Simulation summary

At the r2SCAN with HSE06 band edges level, a Nb-on-Zr substitution (Nb_{Zr}) in m-ZrO2 (at the chemical-potential limit giving the lowest formation energy, Δμ(Nb) = -0.77 eV, Δμ(Zr) = -3.63 eV (elemental references)) (remark: not checked against measurements) shows a formation energy with Fermi level at valence band top (charge +1) of -3.49 eV, a formation energy with Fermi level at valence band top (charge 0) of 0.43 eV, a formation energy with Fermi level at valence band top (charge -1) of 4.84 eV and a formation energy with Fermi level in mid gap of -0.89 eV.
At the HSE06 level, a S-on-O substitution (S_{O}) in cubic Y2O3 [Ia-3] (chemical potentials referenced to the elemental phases) (remark: an unsure finite-size correction; not checked against measurements) shows a formation energy with Fermi level at valence band top (charge +6) of -3.84 eV.
At the r2SCAN with HSE06 band edges level, a Pd interstitial defect (Pd_{i}) in anatase TiO2 [I4_1/amd] (under the most favourable growth conditions for the dopant, Δμ_Pd = 0 eV relative to the elemental phase) (remark: a lower state may be missing; not checked against measurements) shows a formation energy with Fermi level at valence band top (charge +3) of -4.19 eV, a formation energy with Fermi level at valence band top (charge +2) of -3.12 eV, a formation energy with Fermi level at valence band top (charge +1) of -0.23 eV, a formation energy with Fermi level at valence band top (charge 0) of 2.98 eV and a formation energy with Fermi level in mid gap of 0.51 eV.
At the r2SCAN with HSE06 band edges level, a Cd-on-Ta substitution (Cd_{Ta}) in B-Ta2O5 (at the chemical-potential limit giving the lowest formation energy, Δμ(Cd) = -2.02 eV, Δμ(Ta) = -8.07 eV (elemental references)) (remark: not checked against measurements) shows a formation energy with Fermi level at valence band top (charge +3) of 2.51 eV, a formation energy with Fermi level at valence band top (charge +2) of 3.27 eV, a formation energy with Fermi level at valence band top (charge +1) of 4.10 eV, a formation energy with Fermi level at valence band top (charge 0) of 5.78 eV, a formation energy with Fermi level at valence band top (charge -1) of 7.39 eV and a formation energy with Fermi level at valence band top (charge -3) of 9.84 eV.
According to r2SCAN with HSE06 band edges, a Co-on-Al substitution (Co_{Al}) in α-Al2O3 (at the chemical-potential limit giving the lowest formation energy, Δμ(Co) = -1.77 eV, Δμ(Al) = -6.62 eV (elemental references)) (remark: the defect may not keep this charge in a larger cell; an unsure finite-size correction; not checked against measurements) has a formation energy with Fermi level at valence band top (charge +3) of -1.67 eV.
According to r2SCAN with HSE06 band edges, a Pd interstitial defect (Pd_{i}) in 4H-SiC (under the most favourable growth conditions for the dopant, Δμ_Pd = -0.73 eV relative to the elemental phase) (remark: a lower state may be missing; not checked against measurements) has a formation energy with Fermi level at valence band top (charge +2) of 7.03 eV, a formation energy with Fermi level at valence band top (charge +1) of 7.37 eV, a formation energy with Fermi level at valence band top (charge 0) of 8.48 eV and a formation energy with Fermi level in mid gap of 8.48 eV.
At the HSE06 level, Br on N's site in alpha-Si3N4 [P31c] (on the 6c site with 3 Si neighbours at a mean 1.73 Å, with the pure elements as reservoirs) (remark: not checked against measurements) shows a formation energy with Fermi level at valence band top (charge -3) of 20.90 eV and a formation energy with Fermi level at valence band top (charge -4) of 26.90 eV.
According to r2SCAN+rVV10 with HSE06 band edges, La on Al's site in AlSb [F-43m] (in the growth that favours it most, with chemical potentials relative to the elements of -2.54 eV for La and 0 eV for Al) (remark: not checked against measurements) has a formation energy with Fermi level at valence band top (charge +1) of 2.54 eV, a formation energy with Fermi level at valence band top (charge 0) of 2.59 eV, a formation energy with Fermi level at valence band top (charge -1) of 4.47 eV, a formation energy with Fermi level at valence band top (charge -2) of 6.59 eV and a formation energy with Fermi level in mid gap of 2.59 eV.
According to r2SCAN with HSE06 band edges, interstitial Pt in GeSi3 [P-4m2] (an ordered alloy, in the growth that favours it most, with chemical potentials relative to the elements of -1.38 eV for Pt) (remark: a lower state may be missing; not checked against measurements) has a formation energy with Fermi level at valence band top (charge 0) of 2.61 eV.
At the HSE06 level, an Au-on-Al substitution (Au_{Al}) in ordered In0.125Al0.875N [Cm] (ordered alloy, Wyckoff 4b, NN: 4 N, d_avg = 1.90 Å, Δμ_i = 0 vs. pure elements) (remark: a lower state may be missing; not checked against measurements) shows a formation energy with Fermi level at valence band top (charge +1) of 7.43 eV and a formation energy with Fermi level at valence band top (charge 0) of 8.34 eV.
At the r2SCAN with HSE06 band edges + a polaron self-interaction correction level, a Ta-on-Pb substitution (Ta_{Pb}) in tetragonal PbTiO3 (at the chemical-potential limit giving the lowest formation energy, Δμ(Ta) = -4.48 eV, Δμ(Pb) = 0 eV (elemental references)) (remark: not checked against measurements) shows a formation energy with Fermi level at valence band top (charge +2) of -0.60 eV.
According to r2SCAN with HSE06 band edges, a C-on-O substitution (C_{O}) in tetragonal HfO2 (at the chemical-potential limit giving the lowest formation energy, Δμ(C) = 0 eV, Δμ(O) = -4.55 eV (elemental references)) (remark: not checked against measurements) has a formation energy with Fermi level at valence band top (charge -1) of 7.32 eV and a formation energy with Fermi level at valence band top (charge -2) of 9.94 eV.
At the r2SCAN+rVV10 with HSE06 band edges level, a Fe-on-Al substitution (Fe_{Al}) in ordered In0.75Al0.25As [P-43m] (ordered alloy, at the chemical-potential limit that minimizes the defect formation energy, μ_Fe = -0.02 eV and μ_Al = -0.97 eV referenced to the elements) (remark: not converged with the cell's size; not checked against measurements) shows a formation energy with Fermi level at valence band top (charge +1) of 1.20 eV.
At the r2SCAN+rVV10 with HSE06 band edges level, a Ce-on-W substitution (Ce_{W}) in 2H-WSe2 (μ_Ce − μ_Ce(elemental) = 0 eV, μ_W − μ_W(elemental) = 0 eV) (remark: the defect may not keep this charge in a larger cell; not checked against measurements) shows a formation energy with Fermi level at valence band top (charge +2) of 0.65 eV and a formation energy with Fermi level at valence band top (charge +1) of 0.22 eV.
According to r2SCAN with HSE06 band edges, a Cr-on-B substitution (Cr_{B}) in c-BAs (at the chemical-potential limit giving the lowest formation energy, Δμ(Cr) = -0.83 eV, Δμ(B) = -0.24 eV (elemental references)) (remark: the defect may not keep this charge in a larger cell; not checked against measurements) has a formation energy with Fermi level at valence band top (charge +2) of 3.75 eV and a formation energy with Fermi level at valence band top (charge -3) of 9.69 eV.
At the r2SCAN with HSE06 band edges level, interstitial Ni in B4C [Cm] (in the growth that favours it most, with chemical potentials relative to the elements of -0.37 eV for Ni) (remark: a lower state may be missing; the defect may not keep this charge in a larger cell; an unsure finite-size correction; not checked against measurements) shows a formation energy with Fermi level at valence band top (charge +3) of 2.42 eV and a formation energy with Fermi level at valence band top (charge -4) of 19.08 eV.
At the HSE06 level, a C interstitial defect (C_{i}) in A-type La2O3 (chemical potentials referenced to the elemental phases) (remark: a lower state may be missing; not checked against measurements) shows a formation energy with Fermi level at valence band top (charge -2) of 11.97 eV.
According to r2SCAN with HSE06 band edges + a hydrogenic model with r2SCAN's band mass, an Al-on-Zn substitution (Al_{Zn}) in zinc-blende ZnSe (at the chemical-potential limit giving the lowest formation energy, Δμ(Al) = -0.07 eV, Δμ(Zn) = 0 eV (elemental references)) (remark: not checked against measurements) has a formation energy with Fermi level at valence band top (charge 0) of 0.87 eV.
At the r2SCAN with HSE06 band edges level, an Ag interstitial defect (Ag_{i}) in wurtzite GaN (under the most favourable growth conditions for the dopant, Δμ_Ag = 0 eV relative to the elemental phase) (remark: a lower state may be missing; not checked against measurements) shows a formation energy with Fermi level at valence band top (charge +1) of 5.05 eV and a formation energy with Fermi level in mid gap of 6.65 eV.
At the r2SCAN with HSE06 band edges + a hydrogenic model with r2SCAN's band mass level, a Sb-on-Sn substitution (Sb_{Sn}) in rutile SnO2 [P4_2/mnm] (at the chemical-potential limit giving the lowest formation energy, Δμ(Sb) = -0.57 eV, Δμ(Sn) = -1.69 eV (elemental references)) (remark: not checked against measurements) shows a formation energy with Fermi level at valence band top (charge 0) of 0.04 eV.
At the r2SCAN with HSE06 band edges level, a C interstitial defect (C_{i}) in zinc-blende CdS (under the most favourable growth conditions for the dopant, Δμ_C = 0 eV relative to the elemental phase) (remark: a lower state may be missing; an unsure finite-size correction; not checked against measurements) shows a formation energy with Fermi level at valence band top (charge +4) of 1.80 eV and a formation energy with Fermi level at valence band top (charge +3) of 2.10 eV.
At the r2SCAN with HSE06 band edges level, a Si interstitial defect (Si_{i}) in BN [F-43m] (under the most favourable growth conditions for the dopant, Δμ_Si = 0 eV relative to the elemental phase) (remark: a lower state may be missing; an unsure finite-size correction; not checked against measurements) shows a formation energy with Fermi level at valence band top (charge +4) of 5.55 eV and a formation energy with Fermi level at valence band top (charge +3) of 7.26 eV.
At the r2SCAN with HSE06 band edges level, substitutional Ti (Ti_{C}) in diamond (C) (at the chemical-potential limit giving the lowest formation energy, Δμ(Ti) = -2.09 eV, Δμ(C) = 0.12 eV (elemental references)) (remark: not converged with the cell's size; not checked against measurements) shows a formation energy with Fermi level at valence band top (charge +1) of 10.81 eV, a formation energy with Fermi level at valence band top (charge 0) of 11.12 eV, a formation energy with Fermi level at valence band top (charge -1) of 15.36 eV, a formation energy with Fermi level at valence band top (charge -2) of 21.33 eV and a formation energy with Fermi level in mid gap of 11.12 eV.
At the r2SCAN+rVV10 with HSE06 band edges level, Ge on S's site in 1T-HfS2 [P-3m1] (in the growth that favours it most, with chemical potentials relative to the elements of 0 eV for Ge and -1.72 eV for S) (remark: not checked against measurements) shows a formation energy with Fermi level at valence band top (charge +1) of 1.98 eV, a formation energy with Fermi level at valence band top (charge 0) of 2.97 eV, a formation energy with Fermi level at valence band top (charge -1) of 4.33 eV and a formation energy with Fermi level at valence band top (charge -2) of 5.89 eV.
At the r2SCAN with HSE06 band edges level, a W interstitial defect (W_{i}) in alpha-quartz GeO2 [P3_121] (under the most favourable growth conditions for the dopant, Δμ_W = -1.38 eV relative to the elemental phase) (remark: a lower state may be missing; not checked against measurements) shows a formation energy with Fermi level at valence band top (charge +2) of -2.95 eV.
According to r2SCAN with HSE06 band edges, substitutional Pd (Pd_{Ge}) in alpha-Ge (at the chemical-potential limit giving the lowest formation energy, Δμ(Pd) = -0.84 eV, Δμ(Ge) = 0 eV (elemental references)) (remark: an unsure finite-size correction; not checked against measurements) has a formation energy with Fermi level at valence band top (charge 0) of 1.67 eV, a formation energy with Fermi level at valence band top (charge -1) of 2.13 eV, a formation energy with Fermi level at valence band top (charge -2) of 2.89 eV and a formation energy with Fermi level in mid gap of 1.67 eV.
According to r2SCAN with HSE06 band edges, a Mo interstitial defect (Mo_{i}) in 2H-AlN (under the most favourable growth conditions for the dopant, Δμ_Mo = 0 eV relative to the elemental phase) (remark: a lower state may be missing; an unsure finite-size correction; not checked against measurements) has a formation energy with Fermi level at valence band top (charge +3) of 1.64 eV, a formation energy with Fermi level at valence band top (charge +2) of 3.51 eV and a formation energy with Fermi level in mid gap of 9.11 eV.
According to r2SCAN with HSE06 band edges, a Ti interstitial defect (Ti_{i}) in ordered Hf0.5Zr0.5O2 [P-1] (chemically ordered alloy, growth conditions giving the lowest formation energy, Δμ(Ti) = -0.28 eV with respect to elemental Ti) (remark: a lower state may be missing; an unsure finite-size correction; not checked against measurements) has a formation energy with Fermi level at valence band top (charge +4) of -10.65 eV.
According to r2SCAN+rVV10 with HSE06 band edges, interstitial Ru in As2Se3 [C2/m] (in the growth that favours it most, with chemical potentials relative to the elements of -1.42 eV for Ru) (remark: a lower state may be missing; not checked against measurements) has a formation energy with Fermi level at valence band top (charge +2) of 1.12 eV, a formation energy with Fermi level at valence band top (charge +1) of 1.83 eV, a formation energy with Fermi level at valence band top (charge 0) of 2.16 eV and a formation energy with Fermi level in mid gap of 2.16 eV.
At the r2SCAN with HSE06 band edges level, a Cl-on-O substitution (Cl_{O}) in tetragonal BaTiO3 (1b site, 2-fold coordinated by Ti, average neighbour distance 2.05 Å, at the chemical potentials giving the lowest formation energy, μ_Cl = -3.58 eV and μ_O = -4.87 eV referenced to the elements) (remark: the perfect host is probably unstable at 0 K; not checked against measurements) shows a formation energy with Fermi level at valence band top (charge +1) of -1.02 eV and a formation energy with Fermi level in mid gap of 0.63 eV.
At the r2SCAN with HSE06 band edges level, N on P's site in zinc-blende BP [F-43m] (in the growth that favours it most, with chemical potentials relative to the elements of -1.78 eV for N and 0 eV for P) (remark: the defect may not keep this charge in a larger cell; not checked against measurements) shows a formation energy with Fermi level at valence band top (charge -1) of 5.86 eV.
According to r2SCAN+rVV10 with HSE06 band edges, interstitial B in 2H-WS2 [P63/mmc] (in the growth that favours it most, with chemical potentials relative to the elements of -0.2 eV for B) (remark: a lower state may be missing; not checked against measurements) has a formation energy with Fermi level at valence band top (charge +3) of 3.71 eV, a formation energy with Fermi level at valence band top (charge +2) of 3.57 eV, a formation energy with Fermi level at valence band top (charge +1) of 3.56 eV, a formation energy with Fermi level at valence band top (charge 0) of 3.92 eV, a formation energy with Fermi level at valence band top (charge -1) of 4.50 eV and a formation energy with Fermi level in mid gap of 3.71 eV.